r²SCAN+rVV10 gives monoclinic C15H12N2O3 (#4) a mean Bader basin volume (C) of 9.7 Å³, a mean Bader basin volume (H) of 6.3 Å³, a mean Bader basin volume (O) of 15.3 Å³ and a mean Bader basin volume (N) of 21.9 Å³.
r2SCAN gives La2NbPt3Si4 (P-4m2) a states at the Fermi level per eV per atom of its element (La 5d) of 0.34, a states at the Fermi level per eV per atom of its element (La 4f) of 0.049, a states at the Fermi level per eV per atom of its element (Nb 4d) of 1.46, a states at the Fermi level per eV per atom of its element (Pt 5d) of 0.16 and a states at the Fermi level per eV per atom of its element (Si 3p) of 0.17.
r2SCAN predicts that tetragonal Sc5AgIn4 (#123) has an interband ε2 (0.5 eV) of 51, an interband ε2 (0.75 eV) of 37, an interband ε2 (1 eV) of 32, an interband ε2 (1.25 eV) of 25, an interband ε2 (1.5 eV) of 19 and an interband ε2 (2 eV) of 16.
r2SCAN predicts that orthorhombic Y5Rh2Au2 (#64) has a unscreened plasma energy of free electrons of 2.59 eV, a least unscreened plasma energy over polarisations of 2.10 eV, a lowest plasmon of 11.72 eV, a plasmonic quality −ε1/ε2 at 633 nm of 0.18, a sunlight absorbed by an opaque piece of 42 % and a daylight through a 10 nm film of 28 %.
r2SCAN gives orthorhombic RbK3P2O7 (#20) a volume of 17 Å³ per atom.
r²SCAN+rVV10 gives antimony-121 Mössbauer spectra of tetragonal Sr2Ca2SbAsO (#107) an isomer shift against InSb (Sb) of 1.83 mm/s, a quadrupole coupling (Sb) of -0.29 mm/s, a field gradient Vzz (Sb) of 0.66 ×10²¹ V/m² and a field gradient's asymmetry (Sb) of 0.00.
r²SCAN+rVV10 predicts that monoclinic CsRb(NH2)2 (#6) has an electrons per atom (filled shells, Cs 5p) of 5.9, a band centre from the valence band top (filled shells, Cs 5p) of -8.05 eV, an electrons per atom (filled shells, Rb 4p) of 6.0, a band centre from the valence band top (filled shells, Rb 4p) of -10.86 eV, an electrons per atom (filled shells, N 2p) of 4.5 and a band centre from the valence band top (filled shells, N 2p) of -2.42 eV.
r²SCAN+rVV10 predicts that rhombohedral Sr8PtN4 (#166) (remark: metallic, and in good metals electrons carry most of the heat) has a bulk over shear modulus of 1.88, a longitudinal sound speed of 3.78 km/s, a transverse sound speed of 2.10 km/s, a mean sound speed of 2.34 km/s, a Debye temperature of 232 K and a minimum lattice thermal conductivity of 0.49 W/(m K).
HSE06 gives MgGa2O4 (R3m) a calculated least direct gap of 4.36 eV and a calculated band gap with spin-orbit coupling of 4.36 eV.
r2SCAN predicts that rhombohedral KScS2 (#166) has an electron density of states mass of 2.0 m_e, an effective density of conduction states at 300 K of 6.9e+19 per cm³, a distance to the next conduction band of 1.51 eV, a hole mass of 0.74 m_e, a hole density of states mass of 1.6 m_e and an effective density of valence states at 300 K of 5.1e+19 per cm³.
r2SCAN gives rhombohedral CoIr2Ga4 (#166) a plasma frequency of 5.28 eV, a rms Fermi velocity of 6.29 ×10⁵ m/s, a resistivity times mean free path of 12.0 ×10⁻¹⁶ Ω m², a lowest plasma frequency of 3.51 eV, a highest plasma frequency of 5.97 eV and a resistivity times mean free path along best axis of 9.63 ×10⁻¹⁶ Ω m².
r²SCAN+rVV10 gives SrLa2Te3 (Immm) a quadrupole coupling size (La) of 4.84 MHz and a highest NQR line (La) of 1.02 MHz.
r2SCAN gives tetragonal Pd4Pt4Al (#139) a shear modulus of 61.6 GPa, a Young's modulus of 169 GPa, a Poisson ratio of 0.37, a density of 15.3 g/cm³, a hydrostatic bulk modulus of 220 GPa and a universal anisotropy index of 0.95.
r²SCAN+rVV10 predicts that SrLaAgS3 (P21/m) has a mean Bader basin volume (Ag) of 18.8 Å³, a mean Bader basin volume (Sr) of 18.8 Å³, a mean Bader basin volume (La) of 20.9 Å³ and a mean Bader basin volume (S) of 28.1 Å³.
r2SCAN gives monoclinic KYP2O6 (#15) a volume of 17 Å³ per atom.
r2SCAN gives orthorhombic Ba2Rh2In (#71) an interband ε2 (0.5 eV) of 32, an interband ε2 (0.75 eV) of 28, an interband ε2 (1 eV) of 22, an interband ε2 (1.25 eV) of 24, an interband ε2 (1.5 eV) of 19 and an interband ε2 (2 eV) of 15.
r2SCAN gives tetragonal Cr2Th3N6 (#139) a states at Fermi level with spin-orbit coupling of 0.24 per eV per atom.
r²SCAN+rVV10 gives monoclinic Cs2NaSe2 (#12) a volume of 37 Å³ per atom.
r2SCAN gives monoclinic Sc2Mo4In3C3 (#15) a mean Bader basin volume (Sc) of 10.4 Å³, a mean Bader basin volume (Mo) of 15.3 Å³, a mean Bader basin volume (In) of 23.4 Å³ and a mean Bader basin volume (C) of 11.2 Å³.
r2SCAN gives L11 PtAg an interband ε2 (3 eV) of 11 and an interband ε2 (5 eV) of 5.2.
r2SCAN gives tetragonal TiTaGe2Sb2 (#99) a states at the Fermi level of 0.32 per eV per atom.
r2SCAN gives Ti8Si2Sb (C2/m) a volume of 17 Å³ per atom.
r2SCAN predicts that monoclinic HfF4 (#14) has an electron mass (along b) of 2.1 m_e, an electron mass (along a) of 2.3 m_e and an electron mass (normal to the ab plane) of 5.1 m_e.
r²SCAN+U gives tetragonal CuZn2F6 (#136) a field gradient Vzz (Cu) of 30.4 ×10²¹ V/m², a field gradient's asymmetry (Cu) of 0.20, a quadrupole coupling size (Cu) of 162 MHz, a highest NQR line (Cu) of 81.5 MHz, a field gradient Vzz (Zn) of -3.84 ×10²¹ V/m² and a field gradient's asymmetry (Zn) of 0.75.